Calculated properties

Q: What does the study of a defect (r2SCAN+rVV10, against HSE06's band edges) give for interstitial H in In6Al6SbAs11 (P1)?
A: The energy of formation of the defect with the Fermi energy at the gap centre, in the growth limit that favours it is 1.79 eV.

Task: estimate the the study of a defect (r2SCAN+rVV10, against HSE06's band edges, with one trapped carrier's self-interaction removed) result for Li on Be's site in MgZnBe2Se4 (Pc).
Answer: energy of formation of the defect with the Fermi energy at the gap centre, in the growth limit that favours it -0.27 eV

Task: estimate the the study of a defect (r2SCAN+rVV10, against HSE06's band edges) result for a hydrogen interstitial defect (H_i) in silicon monoselenide (P21/c, #14).
Answer: energy of formation of the defect with the Fermi energy at the gap centre, in the growth limit that favours it 1.52 eV

Q: What does the study of a defect (r2SCAN+rVV10, against HSE06's band edges, with one trapped carrier's self-interaction removed) give for Sb on Te's site in LaTeI (Pnma)?
A: The energy of formation of the defect with the Fermi energy at the gap centre, in the growth limit that favours it is 1.25 eV.

Q: What does the study of a defect (r2SCAN, against HSE06's band edges) give for a hydrogen interstitial defect (H_i) in Mg4Zn3O7 (C2/m, #12)?
A: The energy of formation of the defect with the Fermi energy at the gap centre, in the growth limit that favours it is 1.65 eV.

Task: estimate the the study of a defect (r2SCAN, against HSE06's band edges) result for interstitial Cl in YNbO4 (P2/c).
Answer: energy of formation of the defect with the Fermi energy at the gap centre, in the growth limit that favours it 5.46 eV and formation energy of interstitial Cl at mid-gap, referenced to elemental Cl 4.26 eV

Q: What does the study of a defect (r2SCAN, against HSE06's band edges) give for a hydrogen interstitial defect (H_i) in Na8TiSb4 (Fd-3m, #227)?
A: The energy of formation of the defect with the Fermi energy at the gap centre, in the growth limit that favours it is 1.14 eV.

Q: What does the study of a defect (r2SCAN, against HSE06's band edges, with one trapped carrier's self-interaction removed) give for Tl on Pb's site in RaPbS2 (P21/c)?
A: The energy of formation of the defect with the Fermi energy at the gap centre, in the growth limit that favours it is 0.03 eV.